Calculated properties

formula	theory	remark	Schottky barrier to the conduction band [eV]	Schottky barrier to the valence band [eV]
film of hexagonal Mg (10-11) on cubic CsBr (110)	r²SCAN+rVV10 with HSE06 band edges	this method failed a lab check: a barrier's change between two metals on one substrate	1.86	3.71
P63/mmc Ru(10-10) on Fm-3m LiF(100)	r²SCAN+rVV10 with HSE06 band edges	this method failed a lab check: a barrier's change between two metals on one substrate	5.55	6.30